DFT results

Task: estimate the DFT (PBEsol) result for ordered Sc0.8Ga0.2N in C2/m.
Answer: mean distance from the Ga site to its 6 nearest neighbours 2.194 Å

Task: estimate the r2SCAN meta-GGA result for ordered Ga0.6In0.2Al0.2N in Cm.
Answer: mean distance from the Ga site to its 6 nearest neighbours 2.142 Å

Q: What does DFT (PBE) give for Sc2Ga3AlN6 in P2/m?
A: The mean distance from the Ga site to its 6 nearest neighbours is 2.170 Å.

Task: estimate the rev-vdW-DF2 result for ordered Ga2Se1.5Te1.5 in C2/m.
Answer: mean distance from the Ga site to its 6 nearest neighbours 2.772 Å

Q: What does DFT (PBEsol) give for YSc2GaN4 in P2/m?
A: The mean distance from the Ga site to its 6 nearest neighbours is 2.269 Å.

Task: estimate the PBE+D3(BJ) result for BiGaSe8Ta2 in P2.
Answer: mean distance from the Ga site to its 6 nearest neighbours 2.740 Å

Task: estimate the DFT (PBE) result for Li2VGaO4 in P2/m.
Answer: mean distance from the Ga site to its 6 nearest neighbours 2.027 Å

Q: What does DFT (PBEsol) give for ordered Sc0.5Ga0.5N in C2/m?
A: The mean distance from the Ga site to its 6 nearest neighbours is 2.155 Å.

Q: What does DFT (PBE) give for Ga2GeO7Si in Cm?
A: The mean distance from the Ga site to its 6 nearest neighbours is 2.126 Å.

Task: estimate the DFT (PBEsol) result for Ga3N7Sc4 in Cm.
Answer: mean distance from the Ga site to its 6 nearest neighbours 2.173 Å

Task: estimate the DFT (PBE) result for ordered Ga0.5In0.5N in C2/m.
Answer: mean distance from the Ga site to its 6 nearest neighbours 2.255 Å

Task: estimate the DFT (PBEsol) result for GaInN6Sc4 in C2/m.
Answer: mean distance from the Ga site to its 6 nearest neighbours 2.197 Å

Task: estimate the DFT (PBE) result for Al2Ga2N5Y in Cm.
Answer: mean distance from the Ga site to its 6 nearest neighbours 2.222 Å

Q: What does DFT (PBEsol) give for ScCu3Ga2O6 in C2/m?
A: The mean distance from the Ga site to its 6 nearest neighbours is 1.998 Å.

Task: estimate the r²SCAN+D3(BJ) result for Ga6Se2Te7 in C2/m.
Answer: mean distance from the Ga site to its 6 nearest neighbours 2.810 Å

Task: estimate the DFT (PBEsol) result for GaN6Sc2Y3 in Cm.
Answer: mean distance from the Ga site to its 6 nearest neighbours 2.273 Å